Calculated properties

hexagonal GaN, Ca_Ga-In_Ga complex, charge +1, spin 1, about Cs symmetry, nucleus: Ga with 4 N at 1.91 to 1.99 Å, 1.99 Å from the atom with the most spin, mean of 2 alike | r2SCAN on HSE06 geometries (remark: the isotropic part lacks core polarization; in a test radical the isotropic part was over 25% off the all-electron value) | isotropic hyperfine parameter a(⁶⁹Ga): -42.2 MHz | Ga-69 dipolar hyperfine constant A_dip (A∥ = A_iso + 2A_dip): 0.72 MHz